DFT results

Compound  Case  Theory  Remark  Lower limit of the ALD temperature window (scanned from 50 to 400 °C) [°C]
Rh growth on Rh(211) by thermal ALD, half-cycle A: Rh(CH2CHCH2)3, half-cycle B: NH3  doses: 10 Pa for 2 s then 100 Pa for 10 s, with 5 s purges  a mean-field microkinetic model on rev-vdW-DF2 (worse than guessing on published processes)  this model missed its lab check; every site acts as a step edge in the model; the precursor already loosens a ligand as it lands; the model has no sink for the precursor's carbon, so any that stays limits growth; rests on which adsorbates are assumed to crowd each other; the precursor may go on decomposing, so the real window may end far lower; the film may be impure  350
Ru(dmbd)(CO)3/N2H4 thermal ALD process for Ru on Ru(0001)  doses: 10 Pa for 2 s then 100 Pa for 10 s, with 5 s purges, dmbd: 2,3-dimethylbutadiene  a mean-field microkinetic model on r2SCAN+rVV10//rev-vdW-DF2 (worse than guessing on published processes)  this model missed its lab check; the model has no sink for the precursor's carbon, so any that stays limits growth  375
thermal ALD of Mo on Mo(110) from MoH2Cp2, then O3, then H2  doses: 10 Pa for 2 s then 100 Pa for 10 s then 100 Pa for 10 s, with 5 s purges  a mean-field microkinetic model on rev-vdW-DF2 (worse than guessing on published processes)  this model missed its lab check; the model has no sink for the precursor's carbon, so any that stays limits growth; saturation is unsure, as dense layers rebuild the surface; rests on which adsorbates are assumed to crowd each other; the precursor may go on decomposing, so the real window may end far lower; the film may be impure  375